{"formula": "free-standing (001) slab of polar orthorhombic (Pca21) ZrO2 with 6 cation layers", "case": "polarization axis c, 1×2 in-plane supercell with 2 H⁺ bound to the negatively poled face and 2 OH⁻ to the positively poled face, 1 Ti replacing Zr per 53 Å² in the latter's outermost cation layer", "xc": "one-shot HSE06 on r²SCAN+rVV10 orbitals and geometries", "remark": "the same calculation in r2SCAN+rVV10 missed its lab check", "segregation energy from the film's middle (negative if favorable) [eV per Ti]": -0.972}
{"formula": "a free-standing (-111) film of 6 cation layers cut from monoclinic (P21/c) Hf0.5Zr0.5O2", "case": "Hf and Zr in alternate planes, bare, doped with 1 Ti for Hf per 44 Å² cell, dopants in the second cation layer", "xc": "r²SCAN+rVV10", "remark": "this method missed its lab check", "segregation energy from the film's middle (negative if favorable) [eV per Ti]": 0.023}
{"formula": "freestanding HfO2 membrane with (-111) faces and 6 cation layers, derived from the monoclinic P21/c polymorph", "case": "bare, doped with 1 Ti for Hf per 44 Å² cell, dopants in the outermost cation layer", "xc": "PBEsol on r²SCAN+rVV10 geometries", "remark": "the same calculation in r2SCAN+rVV10 missed its lab check", "segregation energy from the film's middle (negative if favorable) [eV per Ti]": -0.242}